With rev-vdW-DF2, we obtain for Al2SSe in P-3m1 a lowest optical-branch frequency at the BZ center (negative for an imaginary mode) of 22.51 cm⁻¹.
Calculations on BaFe2O5Y in P4/mmm with PBEsol+SOC yield a net spin moment of 0.77 μB/atom.
Calculations on Ag2AuIn4 in C2/m with optB88-vdW yield a calculated bandgap of 0.00 eV.
Calculations on Ag6AsPS6 in R3 with PBEsol+D3(BJ) (remark: doubtful: it relaxed to a cell whose proportions differ from the given one's by over 8%) yield a hole eff. mass (directional harmonic avg.) of 0.375 m_e.
With TPSSh, we obtain for Ca4PbBi2O2 in Pmm2 a calculated bandgap of 1.02 eV.
With HSE, we obtain for Au2MgY in P4/mmm a compression modulus of 79 GPa.
With revTPSS, we obtain for Ga3Al3N4P2 in P3m1 a DOS within ~0.4 eV of E_F of 0.062 states/eV per atom.
Calculations on AlBa4 in I4/m (lattice fixed to that of Ba4Ga) with GGA-PBEsol yield a second-order elastic constant C33 of 32.34 GPa, a second-order elastic constant C44 of 11.96 GPa, a VRH Poisson's ratio of 0.224, a longitudinal sound velocity v_l (polycrystalline) of 2.407 km/s, a transverse acoustic velocity v_T in polycrystalline form of 1.435 km/s and an elastic Debye temperature θ_D of 131.6 K.
Calculations on TaMoW2 in Fm-3m with vdW-DF2 yield a VRH Poisson's ratio of 0.312, a longitudinal sound velocity v_l (polycrystalline) of 4.911 km/s, a transverse acoustic velocity v_T in polycrystalline form of 2.566 km/s and an elastic Debye temperature θ_D of 329.4 K.
With QSGW+BSE, we obtain for Al2O6SrZr in R32 (lattice fixed to that of BaAl2ZrO6) a lowest direct exciton binding energy of 0.742 eV, a photon energy of the first optically allowed exciton resonance of 5.639 eV and a n at 589 nm including e–h interaction of 1.995.
With SevenNet-0 (machine-learned potential), we obtain for HLuOSe in P21/m a volume per atom of 15.9 A^3/atom.
With HSE, we obtain for Al2GaInSb4 in P222 (applied [010]–[100] shear of +1.12%) a DOS within ~0.2 eV of E_F of 0.303 states/eV per atom.